Calculated properties

According to r2SCAN meta-GGA, orthorhombic KAlTiO4 [Pnn2] has a volume of 16.0 Å³ per atom. According to r2SCAN meta-GGA, tetragonal CdZnS2 [I-42d] (spin polarisation off) has a volume of 22.3 Å³ per atom. At the r2SCAN meta-GGA level, tetragonal Hf2AuBe2 [I4/mmm] shows a volume of 16.2 Å³ per atom. According to r2SCAN meta-GGA, cubic LiIr2Sb [Fm-3m] has a volume of 14.6 Å³ per atom.